formula	symmetry	case	theory	remark	result
NiVO4	P2/c	under uniaxial strain of -1.5% in the [010] direction	r²SCAN	-	magnetization M 0.17 μB per atom
NaLiPb2S3	Cm	-	PET-MAD-S 1.6 (machine-learned potential)	-	formation energy from the elements -0.98 eV per atom
NbMo2Se2Te4	P3m1	-	r²SCAN	doubtful: it includes the strain energy of another functional's geometry	formation energy from the elements -0.52 eV per atom
Hf3Pb	Cmcm	at the lattice parameters of Hf3Sn	BEEF-vdW	-	D(E) averaged from about 0.2 eV below to about 0.2 eV above EF 0.805 states/eV per atom